Computed values

LAK on r2SCAN geometries predicts that an In atom (bonded to 6 O; 2.84 Å from the defect) at interstitial H (charge +1; as a hydroxyl; nearest metals Zn at 2.5 Å, In at 2.8 Å, In at 2.8 Å, Ga at 3.0 Å and In at 3.1 Å) in a-InGaZnO4 obtained at a quenching rate of 270 K ps⁻¹ (remark: such values missed their lab check, which had only other elements; a learned potential made the glass; the sign means little, as η is near 1) has a ¹¹⁵In quadrupole coupling C_Q (eQV_zz/h) of 119 MHz.